Computed values

C18H13Br (P-1)
functional: r²SCAN+rVV10
shear modulus: 4.1 GPa
Young's modulus: 11.0 GPa
Poisson ratio: 0.33
density: 1.57 g/cm³
hydrostatic bulk modulus: 10.7 GPa
universal anisotropy index: 1.8